Calculated properties

We ran PBEsol ΔSCF on r²SCAN+rVV10 geometries on an In atom (in CH3In; bonded to C, and to 3 O of the surface) of reacted InMe3 (split into CH3In (on O) and 2 × CH3 (on Al)) on bare (0001) surface of α-Al₂O₃ (coverage 0.73 per nm²) (remark: not checked against measurements; other products may be lower) and found that its ΔBE(In 3d5/2) vs. In bonded to 3 C in InMe3(g) is -0.33 eV. When an In atom (in C2H6InO3; bonded to 2 O and C, and to 2 O of the surface) of the adsorbed product of the step O-InMe2* + O3 → O-InMe(OOOMe)* (earlier: InMe3 binds at O-H and loses Me as CH4) on SiO₂(101) (α-cristobalite, single SiOH: 4.9 nm⁻²) (coverage 0.61 per nm²) is calculated with HSE06 ΔSCF on r²SCAN+rVV10 geometries (remark: not checked against measurements; the product may have lower forms), the ΔBE(In 3d5/2) vs. In bonded to 3 C in InMe3(g) is 0.56 eV. We ran HSE06 ΔSCF on r²SCAN+rVV10 geometries on a surface In atom (bonded to 3 P, and to O of the adsorbate; 2.3 Å below the adsorbate-free surface's top heavy atom; one of 2 alike) beside reacted O3 (split into 3 × O (on In and P)) on bare InP(110) (coverage 0.68 per nm²) (remark: its lab check passed, but had no case like this; other products may be lower) and found that its XPS chemical shift of In 3d5/2 from the substrate component is 0.06 eV. We ran HSE06 ΔSCF on r²SCAN+rVV10 geometries on an In atom (bonded to 3 Cl, and to 2 O of the surface) of intact adsorbed InCl3 on bare a-InGaZnO₄ surface (coverage 0.86 per nm²) (remark: not checked against measurements; one small patch, and a learned potential made the glass) and found that its EB(In 3d5/2) − EB(In 3d5/2 of In bonded to 3 Cl in gas-phase InCl₃) is -2.05 eV. We ran r²SCAN ΔSCF on r²SCAN+rVV10 geometries on a surface In atom (bonded to 5 O, and to O of the adsorbate; 1.3 Å below the adsorbate-free surface's top heavy atom; one of 2 alike) beside the adsorbed product of the step MoO2Cl2 → MoO2Cl* + Cl* on bare bixbyite In2O3(111) (coverage 0.56 per nm²) (remark: its lab check passed, but had no case like this; the product may have lower forms) and found that its XPS chemical shift of In 3d5/2 from the substrate component is 0.08 eV, its initial-state part of BE(In 3d5/2) − BE(substrate In 3d5/2) is -0.01 eV and its In 3d5/2 final-state shift vs. the substrate line is 0.09 eV. We ran r²SCAN ΔSCF on r²SCAN+rVV10 geometries on an In atom (in CH3In; bonded to C, and to 2 N of the surface) of reacted InMe3 (split into CH3In (on N) and 2 × CH3 (on Al)) on clean AlN(10-10) slab (coverage 1.08 per nm²) (remark: not checked against measurements; other products may be lower) and found that its ΔBE(In 3d5/2) vs. In bonded to 3 C in InMe3(g) is -0.23 eV, its initial-state part of the In 3d5/2 shift (relative to In bonded to 3 C in gaseous InMe3) is 1.27 eV and its final-state (screening) part of the In 3d5/2 shift (relative to In bonded to 3 C in gaseous InMe3) is -1.50 eV.